Calculated properties

With SCAN+rVV10, we obtain for PdTa2Te6 [#12] an average DOS within approximately ±0.4 eV of the Fermi level of 0.277 states/eV per atom. Measurements on Ga2Se3 (Cc) find a band gap of 1.98 eV (β, 300 K, electrical). With HSEsol, we obtain for monoclinic Ga2Se3 a calculated maximum gap around the Fermi energy of 1.995 eV and a calculated HOMO-LUMO gap of 1.995 eV. With DFT-PBEsol, we obtain for P on the Te site (site 2 of 2) in Cu2CdSnSeTe3 [#8] (16.7% P) an average DOS within approximately ±0.4 eV of the Fermi level of 0.367 states/eV per atom. Calculations on MgSnO3 [#161] with hybrid DFT (HSE06) yield a calculated smallest direct gap of 4.335 eV. Calculations on ZrNiCuAl [#187] with EAM (force field) yield a single-crystal elastic constant C44 of 29.34 GPa, a Poisson's ratio from the Hill-averaged bulk and shear moduli of 0.392, a polycrystalline longitudinal sound velocity of 4.650 km s⁻¹, an aggregate shear-wave velocity VS of 1.962 km s⁻¹ and a Debye temperature ΘD from the average sound velocity of 264.9 K. Calculations on the (110) surface of Ca3MgIn4 [P4/mmm] (5.3 Å film) with DFT (r2SCAN) yield an average nearest-neighbor distance of 3.211 Å and a shortest interatomic distance d_min of 3.087 Å. Calculations on a neutral vacant Sn site in orthorhombic Cd2SnO4 (28-atom cell) with DFT (r2SCAN) yield a total spin moment per cell of 4 Bohr magnetons and a maximum local spin moment of 0.840 Bohr magnetons. Calculations on half-Heusler TiNiGe with DFT (r2SCAN) yield a mh* (harmonic average over directions) of 0.799 m0. With hybrid DFT (HSE06), we obtain for the (11-20) surface of ZrTiNi2Ge2 [R3m] (8.1 Å film) a calculated smallest direct gap of 0.472 eV. Calculations on RhAg2Zn3 [#123] with PET-OMAD-S (machine-learned potential) yield a single-crystal elastic constant C44 of 67.61 GPa, a Poisson's ratio from the Hill-averaged bulk and shear moduli of 0.346, a polycrystalline longitudinal sound velocity of 4.240 km s⁻¹, an aggregate shear-wave velocity VS of 2.058 km s⁻¹ and a Debye temperature ΘD from the average sound velocity of 282.5 K. Calculations on Hf4MnFe3 [#123] with DFT-PBEsol yield an aggregate shear-wave velocity VS of 2.569 km s⁻¹ and a Debye temperature ΘD from the average sound velocity of 346.9 K. Calculations on Ta on the Y site in Y2RuNi [#123] (1 in 16) with hybrid DFT (HSE06) yield an energy of substitution of 0.45 eV.